Simulation summary

| crystal | case | method | remark | result |
|---|---|---|---|---|
| amorphous phase of InGaZnO4 (270 K/ps quench) | Ga atom (bonded to 4 O; 3.49 Å from the defect) at interstitial H (charge -1; as a hydroxyl; nearest metals Zn at 2.6 Å, In at 2.6 Å, In at 2.7 Å, Ga at 3.0 Å and In at 3.4 Å) | HSE06 on r²SCAN geometries | such values missed their lab check; a learned potential made the glass; metals trap two of the electrons, and in HSE06 such forms are almost never as stable as charge +1 | quadrupole interaction constant C_Q of the ⁷¹Ga nucleus 20.5 MHz |
| In-Ga-Zn oxide (amorphous, 2:1:1 metal atomic ratio) | Ga atom (bonded to 4 O; 2.52 Å from the defect) at an O vacancy holding one H (charge +1; as H on metal; the missing O was bonded to 2 Ga and 1 Zn; nearest metals Ga at 1.8 Å, Zn at 1.9 Å, Ga at 2.6 Å, Ga at 2.7 Å and Ga at 3.7 Å) | r2SCAN | such values missed their lab check; a learned potential made the glass | quadrupole interaction constant C_Q of the ⁷¹Ga nucleus 33.3 MHz; EFG asymmetry parameter η 0.18 |
| amorphous In-Ga-Zn oxide (In:Ga:Zn = 1:4:1) | Ga atom (neighbours O at 1.83, 1.88 and 1.95 Å; H at 1.57 and 1.98 Å; nearest metal Zn at 3.02 Å; 1.57 Å from the defect) at an O vacancy holding two H (charge 0; as two H on metals; the missing O was bonded to 3 Ga; nearest metals Ga at 1.8 Å, Ga at 2.0 Å, Ga at 2.4 Å, Ga at 2.8 Å and Zn at 3.2 Å) | LAK on r²SCAN geometries | such values missed their lab check; a learned potential made the glass | quadrupole interaction constant C_Q of the ⁷¹Ga nucleus -19.6 MHz; EFG asymmetry parameter η 0.80 |
| amorphous gallium zinc oxide with an atomic Ga:Zn ratio of 1:1 | Ga atom (with a share of the trapped electrons; neighbours O at 1.88, 1.90 and 1.94 Å; nearest metal Ga at 2.36 Å; 1.5 Å from the defect) at an O vacancy (charge 0; the missing O was bonded to 3 Ga; nearest metals Ga at 1.5 Å, Ga at 1.7 Å, Ga at 2.7 Å, Zn at 3.1 Å and Zn at 3.2 Å) | r2SCAN | such values missed their lab check; a learned potential made the glass | quadrupole interaction constant C_Q of the ⁷¹Ga nucleus -28.0 MHz; EFG asymmetry parameter η 0.71 |
| In-Ga-Zn oxide (amorphous, 1:3:2 metal atomic ratio) | Ga atom (bonded to 4 O; 3.59 Å from the defect) at interstitial H (charge -1; as H on metal; nearest metals Ga at 1.6 Å, Zn at 1.8 Å, Ga at 3.0 Å, Ga at 3.3 Å and Zn at 3.4 Å) | r2SCAN | such values missed their lab check; a learned potential made the glass; usually not the lowest form at this charge | quadrupole interaction constant C_Q of the ⁷¹Ga nucleus -19.6 MHz; EFG asymmetry parameter η 0.87 |
| In-Ga-Zn oxide (amorphous, 1:3:6 metal atomic ratio) | Ga atom (with a share of the trapped electrons; neighbours O at 1.86, 1.89 and 1.91 Å; nearest metal Ga at 2.50 Å; 1.34 Å from the defect) at an O vacancy (charge 0; the missing O was bonded to 2 Ga and 1 Zn; nearest metals Ga at 1.3 Å, Ga at 1.7 Å, Zn at 2.3 Å, Ga at 3.1 Å and Zn at 3.1 Å) | HSE06 on r²SCAN geometries | such values missed their lab check; a learned potential made the glass | quadrupole interaction constant C_Q of the ⁷¹Ga nucleus 19.4 MHz; EFG asymmetry parameter η 0.54 |
| amorphous In-Ga oxide (In:Ga = 1:1) | Ga atom (bonded to 5 O; to 4 O without the defect; 3.79 Å from the defect) at an O vacancy holding one H (charge -1; as H on metal; the missing O was bonded to 1 In and 2 Ga; nearest metals In at 1.5 Å, Ga at 1.7 Å, Ga at 2.7 Å, Ga at 3.5 Å and In at 3.7 Å) | HSE06 on r²SCAN geometries | such values missed their lab check; a learned potential made the glass; metals trap two of the electrons, and in HSE06 such forms are almost never as stable as charge +1 | quadrupole interaction constant C_Q of the ⁷¹Ga nucleus -10.2 MHz |
| In-Ga-Zn oxide (amorphous, 4:2:3 metal atomic ratio) | Ga atom (neighbours O at 1.84, 1.87, 1.93 and 2.15 Å; H at 1.73 Å; nearest metal Ga at 3.10 Å; 1.73 Å from the defect) at an O vacancy holding one H (charge +1; as H on metal; the missing O was bonded to 2 In and 1 Ga; nearest metals Ga at 1.7 Å, In at 2.2 Å, In at 2.3 Å, Zn at 2.7 Å and Zn at 3.5 Å) | LAK on r²SCAN geometries | such values missed their lab check; a learned potential made the glass | quadrupole interaction constant C_Q of the ⁷¹Ga nucleus -23.3 MHz; EFG asymmetry parameter η 0.77 |